r²SCAN gives GaTaO4 (space group Cmmm) an O rms displacement from equilibrium along a, ⟨u_a²⟩^(1/2), at 298 K of 0.070 angstrom, an rms vibrational amplitude of O in the b direction at 298 K of 0.075 angstrom and a root-mean-square displacement of oxygen along the c axis at 298 K of 0.065 angstrom.